First-principles data

HSE06 predicts that oxygen vacancy with 2 incorporated fluorine atoms near the interface of amorphous Al₂O₃ on amorphous InGaZnO₄ (within non-crystalline Al₂O₃, 0.6 Å from interface no. 1) (remark: one site in one model; a lower structure may be missing; includes a wider rearrangement of the stack; not checked against measurements) has a ΔE_pass relative to F₂ molecules, E_F at mid-gap of a-InGaZnO₄ (negative = exothermic) of -4.39 eV and an energy of the passivation reaction with 2 HF that releases H₂ (negative = exothermic), E_F at midgap of amorphous InGaZnO₄ of 1.42 eV.
HSE06 predicts that an O vacancy with added F near the interface of amorphous SiO2 on amorphous InGaZnO4 (6.3 Å into the amorphous InGaZnO4 from interface 2) (remark: one site in one model; an unsure charge correction; a lower structure may be missing; not checked against measurements) has a ΔE_pass relative to F₂ molecules, E_F at mid-gap of a-InGaZnO₄ (negative = exothermic) of -2.78 eV and an energy of reaction for passivation from HF with 1/2 H₂ given off, Fermi energy at midgap of amorphous InGaZnO₄ (negative = exothermic) of 0.13 eV.
r²SCAN predicts that a regular Si-Si bond with added 2 F near the interface of SiO2 on Si(001) (model 2) (1.9 Å from interface 1 on the Si side) (remark: one site in one model; not checked against measurements) has a passivation reaction energy ΔE_r (products minus reactants, F₂ molecules as the atom reservoir, E_F at mid-gap of Si) of -8.23 eV and a passivation reaction energy (negative if exothermic) from 2 HF, releasing H2 (Fermi level at mid-gap of Si) of -2.59 eV.